Calculated properties

Within r2SCAN, LaRhIn2 (Cmcm) is found to have a density of 8.42 g/cm³, an energy above competing phases of -47 meV/atom, a cohesive energy of 4.31 eV/atom and a states at Fermi level of 0.40 per eV per atom.
AgLuS2 (P-3m1) was studied in r2SCAN, where its density equals 6.97 g/cm³, its energy above competing phases equals 25 meV/atom and its cohesive energy equals 4.76 eV/atom.